First-principles data

an O vacancy with added N near the interface of amorphous Al2O3 on amorphous InGa3Zn2O8 (5.2 Å into the amorphous Al2O3 from interface 1) was studied in r²SCAN (remark: one site in one model; shallow levels aren't counted), where its equilibrium trap charge state with E$_{F}$ at E$_{v}$ of a-InGa$_{3}$Zn$_{2}$O$_{8}$ equals 3 e and its most stable charge state when E$_{F}$ lies at the CBM of a-InGa$_{3}$Zn$_{2}$O$_{8}$ equals -1 e.

Within TASK, near-interfacial V_O in an amorphous HfO$_{2}$/InGa$_{3}$Zn$_{2}$O$_{8}$ bilayer, both layers amorphous (5.0 Å from interface 2 in a-InGa$_{3}$Zn$_{2}$O$_{8}$, coordinated by 2 Ga and 1 In) (remark: one site in one model; shallow levels aren't counted; a nearby site is lower; a lower state of another sort isn't counted; includes a wider rearrangement of the stack; a lower structure may be missing) is found to have an equilibrium trap charge state with E$_{F}$ at E$_{v}$ of a-InGa$_{3}$Zn$_{2}$O$_{8}$ of 2 e and a most stable charge state when E$_{F}$ lies at the CBM of a-InGa$_{3}$Zn$_{2}$O$_{8}$ of 0.00 e.